DFT results

Al2LuO6Sc in R3, rhombohedral was studied in DFT (PBEsol), where its bulk modulus equals 175 GPa. Al2GaInN4 in R-3m, rhombohedral (at 5 GPa) was studied in PET-OMAD-S (machine-learned potential), where its volume equals 9.4 Å³ per atom. Ga2SnTe4 in C2/m, monoclinic (on the lattice of Ga2GeTe4) was studied in DFT (PBEsol) (remark: without LO-TO splitting), where its top optical phonon equals 196 cm⁻¹. Within HSE12s, PtS6SeTe in Cm, monoclinic is found to have a computed band gap of 0.84 eV. Within PET-OMAD-S (machine-learned potential), AlAsGaSb in P3m1, trigonal (at 8 GPa) is found to have a volume of 22.9 Å³ per atom. Au3Ge in Pm-3m, cubic was studied in DFT-LDA (remark: doubtful), where its mean Fermi velocity equals 9.581 10⁵ m/s. S3Se3TiZr in Pm, monoclinic was studied in HSE06+D3(BJ), where its computed band gap equals 1.06 eV. Within TM, Cu2Mg3Pb in P4/mmm, tetragonal is found to have a volume of 18.2 Å³ per atom. NbIrTiAl in F-43m was studied in HSE06 hybrid DFT (remark: not the ground state), where its net moment equals 0.75 μB per atom. Within r2SCAN meta-GGA, AuLiMgZr in F-43m, cubic is found to have an energy of formation of -0.45 eV per atom. Within DFT (PBEsol), Pd7In in Fm-3m is found to have a volume of 15.0 Å³ per atom. Within PET-OMat-S (machine-learned potential), Pd4Si3SnY2 in Amm2, orthorhombic is found to have a lowest optical phonon at the zone centre (negative if imaginary) of 67.75 cm⁻¹. Au3Sn in Pmmn was studied in PET-OMAD-S (machine-learned potential), where its volume equals 18.4 Å³ per atom. Ga2SiTe in I-42d (+2% uniaxial strain along [001]) was studied in r2SCAN meta-GGA, where its volume equals 26.0 Å³ per atom. Within PET-OMat-S (machine-learned potential), AgHgMg2Zn2 in C2/m, monoclinic (+2.25% biaxial strain in the (001) plane) is found to have a volume of 19.3 Å³ per atom. Within PET-OMat-S (machine-learned potential), As4In2Sr3 in C2/m, monoclinic is found to have a volume of 31.2 Å³ per atom. Within DFT (PBEsol), KNa4I5 in R-3m is found to have a hole mass (harmonic mean over directions) of 0.856 m_e, a shear modulus (Hill average) of 8.39 GPa, a Young's modulus (Hill average) of 21.42 GPa, an elastic constant C11 of 25.94 GPa and an elastic constant C12 of 9.51 GPa. CdTe5Zn4 in P3m1, trigonal (+2% biaxial strain in the (0001) plane, other dimensions held) was studied in r2SCAN meta-GGA, where its energy relative to the unstrained cell equals 7.899 meV/atom and its mean in-plane stress, positive in tension equals 2.019 GPa. HfS2Te2Zr in Cm, monoclinic (+1% biaxial strain in the (100) plane) was studied in DFT-LDA, where its density of states within about 0.2 eV of the Fermi level equals 0.117 states/eV per atom. Within SevenNet-l3i5 (machine-learned potential), Au4Cr in I4/m, tetragonal (remark: not the ground state) is found to have a volume of 17.5 Å³ per atom. Within DFT (PBEsol), InGa5As3Sb3 in P3m1 (+1.6% biaxial strain in the (0001) plane) is found to have a computed band gap of 0.00 eV. Within MACE-MPA-0 (machine-learned potential), Ag3RbTe2 in P-3m1, trigonal (+0.8% biaxial strain in the (0001) plane) (remark: doubtful: it relaxed to a cell whose proportions differ from the given one's by over 8%) is found to have an energy relative to the unstrained cell of 0.301 meV/atom and a mean in-plane stress, positive in tension of 0.156 GPa. Within r2SCAN meta-GGA, As5BGa4 in I-4m2, tetragonal (-2% uniaxial strain along [100]) is found to have a volume of 20.5 Å³ per atom. CuMgSc in P-62m, hexagonal was studied in vdW-DF3-opt1, where its computed band gap equals 0.00 eV.